Simulation summary

Within PET-OMat-S (machine-learned potential), InSnBi (I4mm, no. 107) (remark: without LO-TO splitting) is found to have a top optical phonon of 101 cm⁻¹.
A neutral gold antisite on the yttrium site (Au$_{Y}$) in Mg$_{3}$Y$_{3}$Au$_{2}$Ga (P$\bar{6}$2m, no. 189) (pure-element reservoirs, 27-atom supercell) was studied in r2SCAN+SOC (remark: doubtful: it includes the strain energy of another functional's geometry), where its defect formation energy equals 1.48 eV.